{"compound": "pyrite-type SnO2", "space_group": "Pa-3, no. 205", "system": "under +1.5% shear between [110] and [001]", "method": "GGA-PBEsol", "lowest zone-center optical phonon frequency (negative if imaginary) [1/cm]": 91.36}
{"compound": "NbCu2Al", "space_group": "P63/mmc", "method": "SevenNet-0 (machine-learned potential)", "cell volume per atom [Å³ per atom]": 14.6}
{"compound": "BaBi2O4", "space_group": "C2/m", "system": "at 6 GPa", "method": "MACE-MPA-0+D3(BJ) (machine-learned potential)", "lowest zone-center optical phonon frequency (negative if imaginary) [1/cm]": 44.04}
{"compound": "MoH", "space_group": "P63/mmc", "method": "GGA-PBEsol", "density of states N(E) averaged over approximately EF ± 0.4 eV [states/eV per atom]": 0.478, "Γ-point frequency of the computational cell's topmost phonon branch [1/cm]": 1107}
{"compound": "Si5C3", "space_group": "R3m, no. 160", "method": "non-SCC DFTB (tight binding)", "remark": "doubtful: it relaxed to a cell whose proportions differ from the given one's by over 8%", "lowest zone-center optical phonon frequency (negative if imaginary) [1/cm]": 119.7}
{"compound": "ordered Ge0.3Si0.7", "space_group": "R3m, no. 160", "system": "+0.75% biaxial strain parallel to (0001)", "method": "r²SCAN", "strain-induced change in total energy [meV per atom]": 1.576, "mean in-plane stress σ∥ (positive = tensile) [GPa]": 1.594}
{"compound": "Zr2VFe3", "space_group": "R-3m, no. 166", "method": "DFT-LDA", "remark": "doubtful: it relaxed to a cell whose proportions differ from the given one's by over 8%", "net spin moment [μB/atom]": 0.12}
{"compound": "LaInCN2O2", "space_group": "P3m1, no. 156", "system": "in the unit cell of LaYCN2O2", "method": "GGA-PBEsol", "static relative permittivity": 22.0}